Within GGA-PBEsol, ordered Al$_{0.5}$In$_{0.5}$N in Cm is found to have a theoretical band-gap energy of 1.48 eV. Measurements on Al0.5In0.5N (alloy, wurtzite, P63mc) find an optical gap of 2.56 eV (film, sputtered on sapphire, degenerate n-type 10^20-10^21 cm-3, Burstein-Moss shifted).

Within PET-OMat-S (machine-learned potential), ordered Sn$_{0.5}$Ge$_{0.5}$C in P2$_1$/m is found to have an average volume per atom of 14.7 A^3/atom.

A (10$\bar{1}$0) slab of Fe$_3$Co$_3$NiPd$_2$ intermetallic in P31m (3.8 Å thin film) was studied in EAM (force field), where its specific surface energy equals 1.95 J/m².

the (0001) hcp Pb surface in P6$_3$/mmc (14.6 Å thin film) was studied in MEAM (force field), where its specific surface energy equals 0.35 J/m². Experimentally, Pb (fcc, Fm-3m) has a mean surface energy of 0.56 J/m².

Within GGA-PBE, Ge1 Hf1 Mg2 O6 in Cm is found to have a ΔE$_f$ of -2.50 eV per atom.

Within PBE+D3(BJ), a 2D form of trigonal SbI$_3$ (2 monolayers) (remark: doubtful) is found to have a hole effective mass m$_h$* harmonically averaged over directions of 1.906 m0.

Within HSE06@PBE, a (11$\bar{2}$0) slab of GaAl$_2$Sb$_3$ (gallium aluminum antimonide) in P3m1 (8.8 Å thin film) is found to have a theoretical band-gap energy of 1.29 eV.

A (110) thin film of AuCu intermetallic (~10 Å thick, outermost Au replaced by Ti) was studied in GGA-PBEsol, where its largest single-site spin moment (m$_{max}$) equals 0.005 μB.

The (010) surface of TaNbAsP in Imm2 (3.4 Å film) was studied in GGA-PBE, where its EA equals 4.84 eV.

A (100) thin film of Ba$_2$PdO$_3$ (barium palladium oxide) (~10 Å thick, outermost Ba replaced by Ca) was studied in r²SCAN, where its mean density of states in a window of roughly ±0.2 eV centred on E$_F$ equals 0.244 states/eV per atom.

The (100) surface of CuInF4 in C2/m (13.7 Å film) was studied in PET-MAD-S 1.6 (machine-learned potential), where its specific surface energy equals 0.96 J/m².

A neutral missing tantalum atom in a sheet of TaS$_2$ (tantalum sulfide) (periodic cell with 36 atoms) was studied in rev-vdW-DF2, where its workfunction equals 5.42 eV.

Within r²SCAN+rVV10, rucklidgeite (PbBi2Te4) in R-3m is found to have an effective mass of electrons of 0.14 m0.

the (010) ordered GeS$_{0.2}$Te$_{0.8}$ surface in Cm (4.2 Å thin film) was studied in GGA-PBE, where its ⟨d$_{NN}$⟩ equals 2.691 Å, its height difference between the highest and lowest nuclei in the film equals 2.337 Å and its min. internuclear distance equals 2.423 Å.

Within rev-vdW-DF2, a 2D form of TaSnS$_4$ (tantalum tin sulfide) in P2/m (2 monolayers) is found to have a cleaving energy of 0.34 J/m².

Within GGA-PBEsol, La4 O12 Si1 Zr2 in R$\bar{3}$ is found to have a ΔE$_f$ of -3.44 eV per atom.